Q: What does DFT-PBE give for the (110) surface of Pt2Mo-type MoNi2 (space group Immm, orthorhombic) (t_film = 8.4 Å)?
A: The WF is 4.97 eV.

Task: estimate the DFT-PBEsol result for substitutional boron on the nickel site (B(Ni)) (next to 8 Fe and 4 Pt) in intermetallic Fe4CoPtNi2 (space group P4/mmm, tetragonal) (site fraction 1/8).
Answer: unit-cell parameter a 3.524 Å, unit-cell edge length c 7.279 Å, mean dopant-site bond length (CN = 12) 2.530 Å and atomic volume change ΔΩ/Ω0 -1.269 %

Q: What does DFT (LDA) give for the (001) surface of SnTe2 (tin telluride) (space group Pa-3, cubic) (t_film = 11.2 Å)?
A: The theoretical bandgap energy is 0.00 eV.

Q: What does HSE06@PBE give for neutral hydrogen in an interstitial position (H(i)) in Ba2F2BrCl (space group P4mm, tetragonal) (periodic cell with 24 atoms) (remark: doubtful)?
A: The theoretical largest gap near EF is 2.954 eV.